Computed values

| Formula | Space group | Theory | Bulk modulus B [GPa] |
|---|---|---|---|
| Nb4BaO6 | P4/mmm | DFT-r2SCAN | 203 |
| Al16CrSn7O32 | Cm | DFT-r2SCAN | 75 |
| Ga2Cd2Se5 | P21 | r²SCAN+rVV10 | 40 |
| Zr2CoP | P21/m | r²SCAN+rVV10 | 153 |
| InNi8B15O32 | P1 | r²SCAN+U | 193 |
| K4CrO4 | P-1 | DFT-r2SCAN | 41 |
| BiLi3Br6 | C2 | r²SCAN+rVV10 | 19 |
| WC-type ZrSe | - | r²SCAN+rVV10 | 130 |
| W12Al7PtO48 | P1 | DFT-r2SCAN | 36 |
| Hg4Na8Rb | I4/mmm | r²SCAN+rVV10 | 16 |
| Nd3Sb2Se | Immm | r²SCAN+rVV10 | 67 |
| ZnVZr | I4/mmm | r²SCAN+rVV10 | 113 |
| LaNi2Si | Cmcm | DFT-r2SCAN | 112 |
| Zr2YN3 | I4/mmm | DFT-r2SCAN | 226 |
| MnCaLi3N3 | R-3 | DFT-r2SCAN | 93 |
| Sr2InF7 | P21/c | DFT-r2SCAN | 74 |
| CrSc15C8 | P3m1 | DFT-r2SCAN | 77 |
| LiRu2B2 | Cmmm | DFT-r2SCAN | 169 |
| Cd2B2O5 | P-1 | DFT-r2SCAN | 110 |
| BiSc2Se | P-6m2 | r²SCAN+rVV10 | 73 |
| PbOsSc2 | Fm-3m | DFT-r2SCAN | 121 |
| TaFeP | Pnma | DFT-r2SCAN | 285 |
| TiV3 | Immm | DFT-r2SCAN | 120 |
| GaScN2 | Pmc21 | DFT-r2SCAN | 161 |
| IrMg2CuO6 | P21/c | DFT-r2SCAN | 132 |
| Ba3Fe2O6 | I4/mmm | r²SCAN+rVV10 | 109 |
| Re6WTi5 | Immm | DFT-r2SCAN | 261 |
| W7Ta24Ge | Fm-3m | DFT-r2SCAN | 223 |
| NbTi4N4 | I4/m | DFT-r2SCAN | 264 |
| Hg4TeS3 | Pmn21 | DFT-r2SCAN | 52 |
| RuTiCa2O6 | P21/c | DFT-r2SCAN | 193 |
| AlNa3P2 | Ibam | DFT-r2SCAN | 30 |